Simulation summary

Task: estimate the r2SCAN+rVV10 result for a neutral vacancy on the Ca sublattice (site 1 of 3) in Ca₅MnSe₆ in #12 (36-atom cell, chemical potentials of the pure elements) (remark: doubtful: it includes the strain energy of another functional's geometry).
Answer: formation energy 6.2 eV

Q: What does HSE12 give for La₁₃Zn₂ in #2?
A: The density of states within about 0.4 eV of the Fermi level is 1.006 states/eV per atom.

Q: What does r²SCAN give for MoCo₃Ni₄ in #139?
A: The lattice constant a is 3.485 Å, the lattice constant c is 14.72 Å, the density is 9.424 g/cm³, the mean distance to the nearest neighbour is 2.465 Å and the shortest distance between two atoms is 2.465 Å.

Q: What does r²SCAN give for the Na₃Sr₃Sb₂Bi (10-10) surface in #189 (t_film = 7.1 Å)?
A: The electron affinity is 2.5 eV.

Task: estimate the PET-OMAD-S (machine-learned potential) result for the (110) surface of NaCdAs in F-43m (13.8 Å film).
Answer: surface energy 0.4 J/m2

Task: estimate the HSE result for Au substituting for Co in BaCoGa4 in Pmma (1 in 4).
Answer: density of states within about 0.4 eV of the Fermi level 0.289 states/eV per atom

Q: What does HSE give for a substitutional Cl impurity at the I site in CsGeBrI₂ in #1 (substituted fraction x = 1/14)?
A: The computed widest gap near the Fermi level is 1.552 eV and the computed gap between filled and empty levels is 1.552 eV.

Q: What does r2SCAN+SOC give for a neutral vacancy on the Au sublattice (site 3 of 7) in Au₁₂In₃Bi in #38 (supercell size: 32 atoms)?
A: The density of states within about 0.4 eV of the Fermi level is 0.287 states/eV per atom.

Task: estimate the PBEsol+D3 result for HgSbP in P3m1.
Answer: density of states within about 0.2 eV of the Fermi level 0.294 states/eV per atom and mean Fermi velocity 9.598 10⁵ m/s

Task: estimate the GGA-PBEsol result for Hf₃MnIr₂ in #123.
Answer: density of states within about 0.4 eV of the Fermi level 0.530 states/eV per atom

Task: estimate the r2SCAN+SOC result for the TaMo₃ (001) surface in #129 (t_film = 12.7 Å).
Answer: density of states within about 0.2 eV of the Fermi level 1.188 states/eV per atom

Q: What does GGA-PBEsol give for a substitutional Y impurity at the Sc site (site 2 of 2) in Sc₈GeAs₅ in #82 (substituted fraction x = 1/16)?
A: The density of states within about 0.4 eV of the Fermi level is 0.842 states/eV per atom.

Q: What does r²SCAN give for a substitutional Sn impurity at the Ga site in SrZn₃Ga in #107 (substituted fraction x = 1/5)?
A: The lattice constant a is 4.360 Å, the lattice constant c is 10.75 Å, the mean distance from the doped site to its 5 nearest neighbours is 2.748 Å and the change in volume per atom is 1.849 %.

Task: estimate the SevenNet-l3i5+D3(BJ) (machine-learned potential) result for ZnHg₄S₂Se₃ in #22.
Answer: volume 27 Å³/atom

Task: estimate the r2SCAN+D3(BJ) result for ordered HfSe₁.₇₅S₀.₂₅ in #6.
Answer: density 7.131 g/cm³, mean distance to the nearest neighbour 2.635 Å, lattice constant a 6.467 Å, lattice constant b 3.742 Å, lattice constant c 12.68 Å and β of the conventional cell 99.83 °

Q: What does WC give for the TiPd₄Al₃ (11-20) surface in #166 (t_film = 6.5 Å)?
A: The work function is 4.4 eV.